Calculated properties

r2SCAN+rVV10 gives the etch step (*Ge)2(*GeH)GeH + F2(g) → (*Ge)2(*GeH)GeF + HF(g) (F2 replacing H) on hydrogen-passivated Ge(100)-2×1 surface with one hydrogen atom on each dimer atom (simulation cell of 1.28 nm²) (remark: not checked against measurements) a net energy change from isolated reactants to isolated products of -6.02 eV.